formula, case, functional, remark, result
interstitial hydrogen near the interface of amorphous Al2O3 on (-201) β-Ga2O3, "0.2 Å into the β-Ga2O3 from interface 1, bonded to 1 O at charge +1, bonded to 3 Al at charge -1", TASK, one site in one model; one charge is only metastable; the same calculation in HSE06 missed its lab check, transition level above valence band of β-Ga2O3 (+1/0) 5.31 eV
O vacancy near the amorphous SiO2/β-Ga2O3(-201) interface, "site with 3 Ga nearest neighbours, 1.7 Å into β-Ga2O3 from interface 1", HISS, one site in one model; a metastable level in HSE06; a nearby site is lower; a lower state of another sort isn't counted; not converged with the cell's size; the same calculation in HSE06 missed its lab check, transition level above valence band of β-Ga2O3 (+2/+1) 3.75 eV